Calculated properties

Compound; Symmetry; Method; Remark; Result
CoBrCl; P222₁; r²SCAN+rVV10; -; "maximum atomic magnetic moment μ_max 2.43 Bohr magnetons; saturation magnetic polarisation Js 0.00 T; lowest energy among non-FM spin configurations, referenced to FM -45 meV per magnetic atom"
Tb2YNi2; C2/m; r2SCAN meta-GGA; 4f moments left out; "maximum atomic magnetic moment μ_max 0.07 Bohr magnetons; saturation magnetic polarisation Js 0.04 T; absolute DOS spin polarization at EF 13 %; lowest energy among non-FM spin configurations, referenced to FM 10 meV per magnetic atom"
Co₂NiAl₃; P3̄m1; r2SCAN meta-GGA; -; "maximum atomic magnetic moment μ_max 0.84 Bohr magnetons; saturation magnetic polarisation Js 0.27 T; absolute DOS spin polarization at EF 38 %; lowest energy among non-FM spin configurations, referenced to FM 22 meV per magnetic atom"
ordered Cs₀.₅Rb₀.₅CoO₂; I4̄; r²SCAN+U; -; "maximum atomic magnetic moment μ_max 2.73 Bohr magnetons; saturation magnetic polarisation Js 0.00 T; lowest energy among non-FM spin configurations, referenced to FM -282 meV per magnetic atom"
Co₂Ni₃Ga₄; P3̄1m; r2SCAN meta-GGA; -; "maximum atomic magnetic moment μ_max 1.83 Bohr magnetons; saturation magnetic polarisation Js 0.03 T; absolute DOS spin polarization at EF 7 %; lowest energy among non-FM spin configurations, referenced to FM -24 meV per magnetic atom"
ordered UNBr₀.₅Cl₀.₅; P4mm; r2SCAN meta-GGA; the magnetic order is undecided; "maximum atomic magnetic moment μ_max 1.72 Bohr magnetons; saturation magnetic polarisation Js 0.40 T; absolute DOS spin polarization at EF 100 %"
SrYNi₄; F4̄3m; r2SCAN meta-GGA; -; "maximum atomic magnetic moment μ_max 0.07 Bohr magnetons; saturation magnetic polarisation Js 0.03 T; absolute DOS spin polarization at EF 18 %"
LuYTi4Si2; Amm2; r2SCAN meta-GGA; -; "maximum atomic magnetic moment μ_max 0.54 Bohr magnetons; saturation magnetic polarisation Js 0.00 T; absolute DOS spin polarization at EF 0.0 %"
ScHfV2Si2; P-3m1; r2SCAN meta-GGA; -; "maximum atomic magnetic moment μ_max 1.98 Bohr magnetons; saturation magnetic polarisation Js 0.00 T; absolute DOS spin polarization at EF 0.0 %; lowest energy among non-FM spin configurations, referenced to FM -237 meV per magnetic atom"
Ra₂FeNbO₆; P6₃mc; r2SCAN meta-GGA; -; "maximum atomic magnetic moment μ_max 3.82 Bohr magnetons; saturation magnetic polarisation Js 0.00 T; lowest energy among non-FM spin configurations, referenced to FM -4 meV per magnetic atom"
Ti5Te2S2; C2/m; r²SCAN+rVV10; -; "maximum atomic magnetic moment μ_max 0.66 Bohr magnetons; saturation magnetic polarisation Js 0.00 T; absolute DOS spin polarization at EF 0.0 %; lowest energy among non-FM spin configurations, referenced to FM -24 meV per magnetic atom"
TiPtAl₃; I4/mmm; r2SCAN meta-GGA; -; "maximum atomic magnetic moment μ_max 0.59 Bohr magnetons; saturation magnetic polarisation Js 0.00 T; absolute DOS spin polarization at EF 0.0 %; lowest energy among non-FM spin configurations, referenced to FM -29 meV per magnetic atom"